Computed values

binary-encounter-Bethe (BEB) theory on G0W0 levels//ωB97X-D3(BJ) gives gaseous V(NtBu)H3 (name: (tert-butylimido)trihydridovanadium) (remark: not checked against measurements) a total electron ionization cross section at 100 eV of 18.3 Å², a total electron ionization cross section at 200 eV of 14.7 Å², a total electron ionization cross section at 500 eV of 8.67 Å² and a total electron ionization cross section at 1000 eV of 5.27 Å².
r²SCAN+rVV10 on rescaled rev-vdW-DF2 geometries gives outward hopping of F atoms at the stepped (211) facet of Rh (1.4 F/nm², most stable site at 2.15–4.3 Å depth → most stable site at depth ≤ 2.15 Å) (remark: not checked against measurements; the slab may have a lower magnetic state; metastable, as a structure with a displaced host atom lies lower; the saddle leads to a state with a displaced host atom; not the effective barrier, as the route passes a lower minimum that would trap the atom) a saddle-point energy relative to the initial site, ZPE not included of 0.22 eV.
RPBE on rescaled rev-vdW-DF2 geometries predicts that inward diffusion of O at the Si-terminated hexagonal MoSi2(10-11) surface (the most weakly bound atom of an adsorbed layer of 5.6 O atoms/nm² (4 per cell), with the others left on the surface, from its most stable site on the surface to that up to 2.15 Å deep) (remark: not checked against measurements; the saddle leads to a state with a displaced host atom) has an overall electronic energy barrier (w/o ZPVE) of 2.15 eV.
r²SCAN ΔSCF on r²SCAN+rVV10 geometries gives a Cl atom (in Cl2OV; bonded to V, and to Hf of the surface) of the adsorbed product of the step O-H* + VOCl3 → O-VOCl2* + HCl on (-111)-oriented monoclinic HfO2 after surface hydroxylation (2.3 × 10¹⁴ terminal and 2.3 × 10¹⁴ bridging OH groups/cm²) (adsorbate coverage of 0.76 per nm²) (remark: its lab check passed, but had no case like this; the product may have lower forms) a Cl 2p3/2 core ionization energy (relative to the vacuum level of the surface with no adsorbate, calibrated using one experimental peak) of 203.82 eV.
PBEsol at r²SCAN's lattice predicts that S on O's site next to a vacancy of O in wurtzite ZnO (space group P63mc) (charge 0, Cs symmetry) has a mean separation of the defect's sulfur atom from 4 neighbouring zinc atoms of 2.253 Å.
r²SCAN predicts that a regular O atom near the interface of SiO2 on 4H-SiC(1-100) (1.2 Å into the amorphous SiO2 from interface 2, total charge +1, reaction: H in a bond of the channel → H on the interface's O) (remark: one path at one site in one model; the bonds that change differ from those named; not checked against measurements) has an Ea (forward) of 0.87 eV, an Ea,rev of 1.95 eV and an energy of reaction (final minus initial state) of -1.08 eV.
HSE predicts that Mg on Al's site next to interstitial Cu in alpha-Al2O3 (space group R-3c) (charge -1, spin 1/2, about C3 symmetry, nucleus: O with 4 Al at 1.81 to 2.00 Å, 4.38 Å from the atom with the most spin, mean of 3 alike) (remark: this charge is never the stable one) has an isotropic ¹⁷O HFCC of -11.4 MHz, an electron–nuclear dipolar coupling constant T for ¹⁷O (A∥ = A_iso + 2T) of -0.64 MHz, a Voronoi spin population of the atom of 0.005 electrons, an integrated s spin density inside the atomic PAW sphere of 0.001 electrons and an integrated p spin density inside the atomic PAW sphere of 0.002 electrons.
LAK on r²SCAN geometries gives an In atom (bonded to 5 O; 3.21 Å from the defect) at an O vacancy holding two H (charge +2; as one H on metal and a hydroxyl; the missing O was bonded to 3 Ga; nearest metals Ga at 1.5 Å, Zn at 2.9 Å, Ga at 3.0 Å, Ga at 3.0 Å and Ga at 3.0 Å) in amorphous In-Ga-Zn oxide (In:Ga:Zn = 1:4:1) (remark: such values missed their lab check, which had only other elements; a learned potential made the glass; includes a lasting rearrangement of the glass; the sign means little, as η is near 1) a ¹¹⁵In C_Q of 242 MHz.
r²SCAN gives a Zn atom (bonded to 4 O and 1 H; to 4 O without the defect; 1.84 Å from the defect) at an O vacancy with one H 3.4 Å away (charge -1; as H on metal; the missing O was bonded to 2 Ga and 2 Zn; the metals nearest to the vacant site are Zn at 1.3 Å, Zn at 1.6 Å, Ga at 2.3 Å, In at 2.8 Å and Ga at 3.2 Å) in amorphous InGaZnO4 (cooled at 3 K/ps) (remark: such values missed their lab check; a learned potential made the glass; it may ionize in a larger cell; metals trap two of the electrons, and in HSE06 such forms are almost never as stable as charge +1) a ⁶⁷Zn NMR quadrupolar coupling parameter C_Q of -10.1 MHz and a η (EFG) of 0.50.
PBEsol on HSE06 geometries gives the aluminum–aluminum complex (Al_{Si}–Al_{Si}) in orthorhombic Si2N2O (space group Cmc2_1) (charge +1, spin 3/2, about C1 symmetry, nucleus: N with 2 Si at 1.77 to 1.78 Å and 1 Al at 1.89 Å, 2.91 Å from the atom with the most spin) (remark: not a gapped ground state in this method) a ¹⁴N isotropic hyperfine coupling constant of 3.44 MHz, an axial part b of the ¹⁴N hyperfine interaction (A∥ = a_iso + 2b) of 7.23 MHz, a ¹⁴N nuclear quadrupole coupling constant of 2.10 MHz and a Voronoi spin population of the atom of 0.467 electrons.
r²SCAN+rVV10 gives a C atom (bonded to H and 2 C, and to Ir of the surface; C-C 1.44 to 1.48 Å, C-surface Ir 2.23 Å) of intact adsorbed RuCp2 on adsorbate-free Ir (111) facet (adsorbate coverage of 0.98 per nm²) (remark: partly dissociated, with a bond stretched by over 18%; at best metastable, as a reacted form is lower) a bond distance R(C–H) of 1.09 Å and a perpendicular height above the outermost heavy atom of the adsorbate-free substrate of 2.1 Å.
RPBE on rescaled r²SCAN geometries gives S trapped at a vacancy of W in tetragonal WSi2 (space group I4/mmm) (remark: not checked against measurements) a log10 of the vacancy concentration per host atom required to trap 50% of the S at 100 °C of -63.1, a log10 of the vacancy concentration per host atom required to trap 50% of the S at 400 °C of -35.3 and a log10 of the vacancy concentration per host atom required to trap 50% of the S at 800 °C of -22.5.
RPBE//rev-vdW-DF2 predicts that the elementary step Al(CH2CHCH2)I* + * → Al(CH2CHCH2)* + I* on NiAl(100) with Al termination has a transition-state energy relative to the adsorbed reactant of 0.13 eV.
HISS gives the H interstitial near the interfaces of a Hf0.5Zr0.5O2/SiO2/Si(001) gate stack (0.7 Å into amorphous SiO2 from interface 2, the first SiO2/Hf0.5Zr0.5O2 interface, bonded to 1 O at charge +1 and to 1 Hf at charge -1) (remark: one site in one model; one charge is only metastable; the H stays a proton, with its electrons on the stack's own atoms; its depth differs with its charge; the same calculation in HSE06 missed its lab check) a trap energy ET − EV for the 0/-1 transition, referenced to the Si valence band of -1.37 eV.
r²SCAN gives Pbcn-phase HfO2 with Al and V substituting 6.25% and 6.25% of the cations, respectively (zero external stress, random alloy modelled by one Hf28Al2V2O64 SQS) (remark: not checked against measurements) a relative energy with respect to the ferroelectric Pca2_1 phase of -25.9 meV per formula unit.
r²SCAN predicts that the vacancy–boron complex (Vac_{Ga}–B_{Ga}) in wurtzite GaN (space group P6_3mc) (charge -1, C1 symmetry, local vibrational mode: the 6th highest of 6 found about its light atoms, mostly of atoms other than the defect's B, in a phonon gap) (remark: its lab check passed, but had no case like this) has a harmonic wavenumber of 359 cm-1, an ω_harm (defect B: ¹¹B → ¹⁰B) of 360 cm-1 and a harmonic vibrational frequency with one ¹⁴N atom 1.59 Å from the defect's B replaced by ¹⁵N of 353 cm-1.